First-principles data

## Ag3 Al1 Cu3 Sn1 in No. 6, V_Sn[0] center, 32-atom cell, from the pure elements
DFT (PBE) results
remark: doubtful
defect formation energy: 1.06 eV